r2SCAN with spin-orbit coupling, by independent particles and with the shift to HSE06's gap, at 589 nm run on KCaSiO3(OH) (space group P21, no. 4), gap: HSE06, wavelength: 589, thickness: 500 finished: refractive index at 589 nm, if that lies below the direct gap with spin-orbit coupling = 1.63, birefringence at 589 nm, if that lies below the direct gap with spin-orbit coupling = 0.017
DFT-r2SCAN run on Cu8In intermetallic (space group P-31m, no. 162), spin-orbit: if heavy finished: resistivity at 300 K of a square wire 8 nm wide in r2SCAN, with any correction for spin-orbit coupling = 10.3 μΩ cm
G0W0 with spin-orbit coupling run on InAl3As4 (space group P-43m) finished: computed band gap = 2.35 eV
the Boltzmann equation for a metal (on r2SCAN's electron-phonon coupling, with PBEsol's spin-orbit correction) run on ThSc4 intermetallic (space group Cmmm, no. 65) finished: mean free path of electrons at 300 K in r2SCAN, with any correction for spin-orbit coupling = 1.8 nm, phonon-limited resistivity at 300 K in r2SCAN, with any correction for spin-orbit coupling = 102.63 μΩ cm, resistivity at 300 K of a square wire 8 nm wide in r2SCAN, with any correction for spin-orbit coupling = 77.3 μΩ cm, Drude lifetime of the electrons at 300 K in r2SCAN, with any correction for spin-orbit coupling = 5.7 fs, ratio of the highest to the lowest resistivity by direction in r2SCAN, with any correction for spin-orbit coupling = 2.75, phonon-limited resistivity at 300 K along the best direction in r2SCAN, with any correction for spin-orbit coupling = 69.12 μΩ cm